When a 5-layer stack of BN in Ab Ba Cb Ba Ab stacking (anion positions in capital letters, lowest atomic plane first) is calculated with rev-vdW-DF2 with spin-orbit coupling (remark: not checked against measurements), the valence band maximum relative to the vacuum above (at K) is -5.950 eV, the share of the valence band maximum on layer 1 from the bottom is 0.00 %, the share of the valence band maximum on layer 2 from the bottom is 0.00 %, the share of the valence band maximum on layer 3 from the bottom is 100 %, the share of the valence band maximum on layer 4 from the bottom is 0.00 % and the share of the valence band maximum on layer 5 from the bottom is 0.00 %.
We ran ωB97M-V/C-PCM//B3LYP-D4 with no outer waters on the anation of [CuF(H₂O)₅]⁺ by F⁻ to yield [CuF₂(H₂O)₄] and H₂O in aqueous medium (remark: the same calculation in ωB97M-V/SMD missed its lab check) and found that its log10 of the binding constant at 25 °C is 14.6.
When the point defect C_O in HfZrO₄ [Pc] (ordered phase of the alloy, minimum-energy defect configuration at each q) is calculated with HSE06 (remark: a charge isn't stable at this strain; not checked against measurements), the transition level above the valence band top at +2% biaxial strain in the (001) plane (+2/-2) is 3.033 eV.
When NbGe₂ [P6₂22] (geometry optimized at the r²SCAN level) is calculated with r2SCAN + Boltzmann transport with a constant mean free path (remark: this method missed its lab check), the ordinary weak-field Hall coefficient at 295 K (negative if electron-like) (field along a) is 2.99 ×10⁻¹⁰ m³/C, the ordinary weak-field Hall coefficient at 295 K (negative if electron-like) (field along c) is 1.85 ×10⁻¹⁰ m³/C and the ordinary weak-field Hall coefficient at 295 K (negative if electron-like) (averaged over directions) is 2.61 ×10⁻¹⁰ m³/C.
We ran r2SCAN+rVV10 on H2 adsorbed on amorphous Si3N4 with 4.3 NH2 and 4.3 NH per nm², carrying the product of N-H* + Mo(NtBu)2(NMe2)2 → N-Mo(NtBu)2(NMe2)* + HNMe2 (in-plane cell area 2.33 nm²) (remark: not checked against measurements; one patch of a glass that a learned potential made; the slab has a lower form) and found that its molecular adsorption energy (negative if bound) is -0.09 eV.
When one Ag atom on free-standing graphene with a divacancy (at the transition state for passing through) is calculated with r2SCAN+rVV10 (remark: the spin state depends on the k-mesh), the Hirshfeld moment of Ag is 0.00 μB and the net spin moment is 0 μB.
When COH adsorbed on Al-terminated γ-TiAl(110) is calculated with optB88-vdW//rev-vdW-DF2 (remark: the same calculation in rev-vdW-DF2 missed its lab check), the formation energy (against CH4(g), H2O(g) and H2(g)) is 1.45 eV.
When the etch step F2(g) → F (on its neighbour Si and a further Si) + F (on its neighbour Si), with the surface's Si-Si parted (the first reaction of F2 near the Ge-Si dimer bond of (*Si)2(*SiF)GeF) on F-terminated Si₀.₅Ge₀.₅(100)-(2×1) surface with one F per dimer atom (starting geometry around one Ge atom: Ge-F bond of 1.74 Å, Ge-Si bonds of 2.40, 2.41 and 2.46 Å, in a cell of 1.22 nm²) is calculated with transition-state theory on HSE06-D3(BJ)//r2SCAN+rVV10 (remark: r2SCAN+rVV10 missed its lab check on barriers; another bond may react more easily; one random arrangement of the alloy; the saddle may be that of another motion), the log10 of the rate of crossing the barrier in s⁻¹ (from the gas at 1 Torr, per free site, 25 °C) is 1.7, the log10 of the rate of crossing the barrier in s⁻¹ (from the gas at 1 Torr, per free site, 250 °C) is 2.4 and the log10 of the rate of crossing the barrier in s⁻¹ (from the gas at 1 Torr, per free site, 600 °C) is 3.0.
We ran HSE06-D3(BJ)//r2SCAN+rVV10 on the reaction Mg(C5H5)2(g) + H* → MgC5H5* + C5H6(g) (exchange with a surface group; the molecule's C atom bonds to the surface group's H atom, and the rest of the molecule stays on the surface) at a surface N adatom on H-covered AlN(0001) surface with (2×2) periodicity and N adatoms (in-plane supercell area 1.00 nm²) (remark: not checked against measurements) and found that its reaction energy (from the separated reactants to the separated products) is 0.46 eV, its reaction energy (from the separated reactants to the adsorbed products, before desorption) is -0.33 eV and its desorption energy of the gaseous product is 0.79 eV.
When RuHCl₃(ads) → RuCl₃(ads) + H(ads) on the Ru(0001) surface is calculated with RPBE//rev-vdW-DF2, the activation barrier from the adsorbed reactant is 0.46 eV.
When a Ga atom (bonded to 5 O; to 4 O without the defect; 3.81 Å from the defect) at an O vacancy (charge 0; the missing O was bonded to 2 Ga; nearest metals Ga at 1.3 Å, Ga at 1.6 Å, Ga at 3.0 Å, Ga at 3.5 Å and Ga at 3.7 Å) in a-Ga₂O₃ is calculated with HSE06 on r2SCAN geometries (remark: such values missed their lab check; a learned potential made the glass; includes a lasting rearrangement of the glass), the quadrupole coupling C_Q of ⁷¹Ga is 24.2 MHz.
We ran r2SCAN+rVV10 on rock salt AlN with Hf on 8.33% of the cation sites and C on 8.33% of the anion sites (stress-free, one quasi-random Al44Hf4C4N44 cell) (remark: this method missed its lab check) and found that its energy relative to the wurtzite phase is 297.8 meV per formula unit.